First-principles data

PbZn4Se2Te3 (R3m) by HSE06 → mass per unit volume 5.641 g/cm3, average nearest-neighbour interatomic distance 2.603 Å, a-axis length 4.301 Å, unit-cell edge length c 55.65 Å, mean bond length between the Pb site and its 4 nearest neighbours 3.000 Å
Cd2 Mg3 Se5 (I-4m2, no. 119) by M05 → theoretical bandgap energy 3.71 eV
Ge1 Si1 Ta2 Zr2 (Cmcm, no. 63) by HSE12s → theoretical bandgap energy 0.00 eV
Ca1 Mg1 Zn1 (I4mm, no. 107) by PET-OMat-S (machine-learned potential) → stiffness matrix element C44 25.32 GPa, Poisson's ratio (Hill) 0.234, polycrystalline longitudinal sound velocity 4.441 km/s, polycrystalline transverse sound velocity 2.616 km/s, Debye temperature from elastic constants 297.0 K
Mo1 S2 Se2 Sn1 (P-6m2, no. 187) by LDA → stiffness matrix element C11 175.5 GPa, stiffness matrix element C12 52.00 GPa, stiffness matrix element C13 15.37 GPa, stiffness matrix element C33 58.30 GPa, stiffness matrix element C44 -119.0 GPa
Ca2SnPb3Te6 (C2) by HSE06 → formation energy referenced to the Immm phases of CaPb<sub>2</sub>Te<sub>3</sub> and CaSn<sub>2</sub>Te<sub>3</sub> 1.039 meV atom⁻¹, harmonic mean of the directional hole effective masses 0.156 m₀
Nb1 O4 Sr2 (I4/mmm, no. 139), +2% uniaxial strain along [110] by PBEsol → mean density of states in a window of roughly ±0.2 eV centred on E<sub>F</sub> 0.403 states/eV per atom, E<sub>strain</sub> 2.317 meV atom⁻¹, uniaxial stress (tension positive) 2.560 GPa
La1 Mg2 Pd2 Si4 Y1 (C222, no. 21) by PBEsol → mean density of states in a window of roughly ±0.4 eV centred on E<sub>F</sub> 0.251 states/eV per atom, Voigt–Reuss–Hill shear modulus 64.30 GPa, Young's modulus E in the Hill approximation 160.3 GPa, ω<sub>max</sub>(Γ) of the simulation cell 456.9 cm^-1, formation energy referenced to the I-4m2 phases of MgLaPdSi<sub>2</sub> and MgYPdSi<sub>2</sub> 8.099 meV atom⁻¹, Poisson's ratio (Hill) 0.247
C1 Sb1 Ti2 (R-3m, no. 166) by PBEsol → electron-phonon resistivity at 300 K 26.2 uOhm cm
Ag1 Ga1 Pd2 Sr1 (I-4m2, no. 119) by r2SCAN → basal-plane ρ<sub>e</sub>-ph at 300 K 21.86 uOhm cm, phonon contribution to the c-axis resistivity at 300 K 77.65 uOhm cm, electron-phonon coupling constant λ 0.419, electron mean free path at 300 K 7.435 nm
C4 Hf1 V1 W2 (I4/mmm, no. 139) by PET-MAD-S 1.6 (machine-learned potential) → lowest optical phonon frequency at Γ (imaginary shown as negative) -101.8 cm^-1
Al1 Co3 Ta2 (Cmmm, no. 65) by PBEsol (remark: without LO-TO splitting) → ω<sub>max</sub>(Γ) 385 cm^-1
Mg4Ag3Ga (P4/mmm) by r2SCAN → mass per unit volume 5.604 g/cm3, average nearest-neighbour interatomic distance 2.861 Å, a-axis length 3.321 Å, unit-cell edge length c 13.18 Å, mean bond length between the Ag site and its 8 nearest neighbours 2.857 Å
VGaF6 (R-3), +2.25% biaxial strain in the (0001) plane by LDA (remark: doubtful: it relaxed to a cell whose proportions differ from the given one's by over 8%) → total magnetic moment per atom 0.25 Bohr magnetons per atom
Ca1 Mg3 (Pm-3m, no. 221), on the lattice of Mg3Y by HSEsol (remark: doubtful) → average Fermi velocity 8.206 10⁵ m/s
Ir2 O3 (R-3c, no. 167) by MACE-MPA-0 (machine-learned potential) → B<sub>0</sub> 266 GPa
Ir1 Pt1 Sn4 (P4/mmm, no. 123), +0.8% biaxial strain in the (001) plane by r2SCAN (remark: without LO-TO splitting) → ω<sub>max</sub>(Γ) 191 cm^-1
Co1 In1 (Pm-3m, no. 221), on the lattice of RhIn by HSE06 → total magnetic moment per atom 0.83 Bohr magnetons per atom
Ga2PSb (I-42d) by MN15 → theoretical bandgap energy 2.78 eV
Au1 Cu1 Y2 (Amm2, no. 38) by HSE06 → theoretical bandgap energy 0.00 eV
Al1 C1 O1 Sc1 (P6<sub>3</sub>mc, no. 186), +0.8% uniaxial strain along [1-100] by r2SCAN → E<sub>strain</sub> 0.692 meV atom⁻¹, uniaxial stress (tension positive) 2.534 GPa
H4 K1 Mg1 Rb1 (I4mm, no. 107), at 15 GPa by PBE0 → theoretical minimum direct energy gap 5.663 eV
InSH (P-6m2) by r2SCAN → theoretical bandgap energy 0.00 eV
Al2 N6 Sc3 Y1 (P2/m, no. 10) by HSE06 → volume 11.0 A^3/atom
As1 Br1 Zn2 (I-42d, no. 122) by optPBE-vdW → B<sub>0</sub> 35 GPa
Al2PSb (R3m), -1.2% biaxial strain in the (0001) plane by r2SCAN → volume 24.3 A^3/atom
Hg1 S1 Te3 Zn3 (P3m1, no. 156), +1.6% biaxial strain in the (10-10) plane by HSE06 → theoretical minimum direct energy gap 0.405 eV, E<sub>strain</sub> 3.989 meV atom⁻¹, mean in-plane stress (negative in compression) 1.409 GPa
Y2NBi (P4/nmm) by r²SCAN+SOC → mean density of states in a window of roughly ±0.2 eV centred on E<sub>F</sub> 0.072 states/eV per atom
Cl2 O1 S1 (P2<sub>1</sub>/m, no. 11), at 2 GPa by r2SCAN → theoretical minimum direct energy gap 3.757 eV
Ag1 Ge3 Sr1 (I4mm, no. 107) by r2SCAN → a-axis length 4.567 Å, unit-cell edge length c 10.53 Å, mass per unit volume 6.253 g/cm3, average nearest-neighbour interatomic distance 2.772 Å
Cd3 Mg1 S4 (R3m, no. 160), -4.5% biaxial strain in the (10-10) plane by HISS (remark: without LO-TO splitting) → ω<sub>max</sub>(Γ) 396 cm^-1
La3Au3BiSbPH3 (R3) by r²SCAN+D3(BJ)-ATM+SOC → harmonic mean of the directional hole effective masses 0.219 m₀, formation energy referenced to the R3 phases of La<sub>3</sub>Au<sub>3</sub>Bi<sub>2</sub>SbH<sub>3</sub> and La<sub>3</sub>Au<sub>3</sub>SbP<sub>2</sub>H<sub>3</sub> -3.603 meV atom⁻¹